At the rev-vdW-DF2//r2SCAN+rVV10 level, the reaction O-H* + O-ZrCl3* → (O)2ZrCl2* + HCl (later ligand exchange; following O-H* + ZrCl4 → O-ZrCl3* + HCl; the grafted Zr is bonded to one O and one OH of the surface) on amorphous InGaZnO4 surface bearing 6.9 OH groups per nm² (A = 1.16 nm² per surface cell) (remark: r2SCAN+rVV10 missed its lab check on barriers; a higher saddle may lie on the way; a lower path may exist; no saddle was found; one patch of a glass that a learned potential made) shows an energy barrier of 1.34 eV.
At the ωB97M-V//r2SCAN+rVV10 level, the reaction O-H* + Hf(OtBu)4 → O-Hf(OtBu)3* + tBuOH (Hf(OtBu)4 = tetrakis(tert-butoxo)hafnium) on amorphous Ta2O5 with 4.7 OH per nm² (1.27 nm² cell) (remark: r2SCAN+rVV10 missed its lab check on barriers; a higher saddle may lie on the way; a lower path may exist; crowded by its periodic images; one patch of a glass that a learned potential made; the slab has a lower form) shows an activation barrier from the adsorbed state of 0.30 eV and an ETS − E(separated reactants) of -2.28 eV.